Computed values

r2SCAN ΔSCF run on In₂O₃ (amorphous), defect-free, quenched sample 5 (remark: such values missed their lab check; a learned potential made the glass) finished: change in the mean binding-energy difference O 1s less In 3d (relative to crystalline In2O3) = -0.15 eV